Simulation summary

Compound; System; Functional; Remark; Result
hydrogenated amorphous silicon carbon nitride (SiCN:H) with 39 at.% H (model composition Si36N22C28H54); reaction Si-N + H2 → Si-H + H-N of one molecule with one Si-N bond, at one 1.77 Å bond picked for a low product, with the attacked Si bonded to 1 H, 1 N and 2 C, and the leaving N to 1 H and 2 Si at angles of 114° and 121° to the bond, in the product; r2SCAN+rVV10; the glass is a bond-switching model; "partial charge of the attacked silicon from Bader analysis 2.70 e; net atomic charge of the leaving N from Bader analysis -1.60 e; AIM charge on the attacking hydrogen atom from the reactant molecule -0.66 e; partial charge (Bader) on the transferred H 0.40 e"
organosilicate glass (SiCOH) with two methyl groups to three Si (modelled as Si27C18O45H54); reaction Si-O + H2O → Si-OH + H-O of one molecule with one Si-O bond, at one 1.63 Å bond picked as typical, with the attacked Si bonded to 3 O and 1 C, and the leaving O to 2 Si at an angle of 145° to the bond, before the molecule comes; r2SCAN+rVV10; the glass is a bond-switching model; "partial charge of the attacked silicon from Bader analysis 3.15 e; net atomic charge of the leaving O from Bader analysis -1.64 e"